Simulation summary

We ran r2SCAN+rVV10 on a gain peak (mostly the O-H stretch of weakly hydrogen-bonded OH bonded to Si; the lower in wavenumber of 2 such) in the infrared difference spectrum (after less before, reacting groups only, field normal to the surface, 20 cm-1 line width) of the step O-MoCl4* + SiH4 → O-MoHCl3* + SiH3Cl (earlier: MoCl5 binds at O-H and loses Cl as HCl) on α-cristobalite SiO$_{2}$(101) surface with 4.9 single silanol groups per nm² (1.6 nm² per periodic cell) (remark: such values missed their lab check in r2SCAN+rVV10; noisy force constants; the product may have lower forms) and found that its harmonic frequency is 3719 cm^-1.